DFT results

β-TaNO (space group P21/c), +1% biaxial strain in the (001) plane
functional: DFT-PBEsol
lowest ω_opt(Γ) (< 0 if imaginary): 125.9 1/cm
orientationally averaged electronic relative permittivity εr,∞: 8.865
orientationally averaged refractive index in the long-wavelength limit: 2.977

Hf1 Sb2 (space group I4/mcm)
functional: MACE-MPA-0 (machine-learned potential)
lowest ω_opt(Γ) (< 0 if imaginary): 57.01 1/cm